At the r2SCAN+rVV10 level, P63/mmc Ti2AlN(0001)/F-43m ZnS(111)B, fit 3 (remark: this method failed a lab check: work of separation) shows a work of separation per unit area of 3.54 J m⁻².
At the r2SCAN+rVV10 with HSE06 band edges level, a P-3m1 MgBr2(0001)/Fm-3m BaS(100) stack shows a valence-band edge of MgBr2 above that of BaS of -3.08 eV and a conduction-band edge of MgBr2 above that of BaS of -0.683 eV.